{"compound": "AgCuIn2Se2Te2", "space_group": "C2", "system": "Bi substituting for Te, 1 in 8", "method": "optB86b-vdW", "remark": "doubtful", "total magnetic moment per cell [μ_B]": 0.358, "maximum atom-resolved spin moment [μ_B]": 0.101}
{"compound": "delafossite AgInO2", "space_group": "R-3m", "system": "Cd substituting for In, 1 in 7", "method": "r2SCAN meta-GGA", "remark": "doubtful", "total magnetic moment per cell [μ_B]": 1}
{"compound": "CdSSe5Zn5", "space_group": "P3m1, #156", "system": "Zn-site Ga (site 1 of 5), 1 in 15", "method": "DD-r2SCANH", "remark": "doubtful", "total magnetic moment per cell [μ_B]": 0.500, "maximum atom-resolved spin moment [μ_B]": 0.151}
{"compound": "AlFe2Mn", "space_group": "I4/mmm, #139", "system": "Mn-site Ag, 1 in 8", "method": "DFT (PBEsol)", "remark": "doubtful: the moment doesn't fit the electron count, so bands are partly filled on this k-mesh", "total magnetic moment per cell [μ_B]": 2.872, "maximum atom-resolved spin moment [μ_B]": 2.222}
{"compound": "O6Ta3Ti", "space_group": "R-3, #148", "system": "O-site Cl (4-fold site), 1 in 24", "method": "HSE06 hybrid DFT", "total magnetic moment per cell [μ_B]": 1, "maximum atom-resolved spin moment [μ_B]": 0.582}
{"compound": "AuO2Sr", "space_group": "C2/m, #12", "system": "O-site N (4-fold site), 1 in 12", "method": "DFT (PBEsol)", "total magnetic moment per cell [μ_B]": 1, "maximum atom-resolved spin moment [μ_B]": 0.493}
{"compound": "Ag2FeSe4Sn", "space_group": "Pmn21, #31", "system": "Sn-site Pb, 1 in 4", "method": "r2SCAN+rVV10", "total magnetic moment per cell [μ_B]": 0.004, "maximum atom-resolved spin moment [μ_B]": 3.493}
{"compound": "O6TaTiV", "space_group": "P42nm, #102", "system": "neutral antisite vanadium on the Ti sublattice, 36-atom cell", "method": "DFT (PBEsol)", "total magnetic moment per cell [μ_B]": 9, "maximum atom-resolved spin moment [μ_B]": 1.340}
{"compound": "AlBGaN3", "space_group": "P21, #4", "system": "neutral Ga monovacancy, 36-atom cell", "method": "DFT (PBEsol)", "remark": "doubtful: the cell isn't fully relaxed", "total magnetic moment per cell [μ_B]": 3, "maximum atom-resolved spin moment [μ_B]": 0.437}
{"compound": "CrF5Mn", "space_group": "C2/c, #15", "system": "Mn-site Al, 1 in 4", "method": "r2SCAN+rVV10", "total magnetic moment per cell [μ_B]": 28, "maximum atom-resolved spin moment [μ_B]": 4.312}
{"compound": "AlGaO3", "space_group": "Cm, #8", "system": "neutral Al monovacancy (site 3 of 3), 30-atom cell", "method": "HLE16", "total magnetic moment per cell [μ_B]": 3, "maximum atom-resolved spin moment [μ_B]": 0.687}
{"compound": "congolite (B7ClFe3O13)", "system": "neutral B monovacancy (site 2 of 3), 48-atom cell", "method": "DFT (PBEsol)", "total magnetic moment per cell [μ_B]": 27, "maximum atom-resolved spin moment [μ_B]": 3.546}
{"compound": "Ag2CdS4Si", "space_group": "Pmn21, #31", "system": "Cd-site Cr, 1 in 4", "method": "r2SCAN+rVV10", "total magnetic moment per cell [μ_B]": 4, "maximum atom-resolved spin moment [μ_B]": 3.347}
{"compound": "Al4BaO8Sr", "space_group": "P-31m, #162", "system": "neutral Al monovacancy, 42-atom cell", "method": "DFT (PBEsol)", "total magnetic moment per cell [μ_B]": 3, "maximum atom-resolved spin moment [μ_B]": 0.609}
{"compound": "Al2Na2SSe3", "space_group": "C2, #5", "system": "S-site Sb, 1 in 6", "method": "rev-vdW-DF2", "total magnetic moment per cell [μ_B]": 1, "maximum atom-resolved spin moment [μ_B]": 0.292}
{"compound": "GaGeMn", "space_group": "P4/nmm, #129", "system": "Ga-site Sn, 1 in 8", "method": "DFT (PBEsol)", "remark": "doubtful", "total magnetic moment per cell [μ_B]": 12.28}